| formula | space group | theory | total magnetic moment per atom [μ_B/atom] |
|---|---|---|---|
| Zr$_5$TaFe$_4$ | P4/mmm | r²SCAN | 0.00 |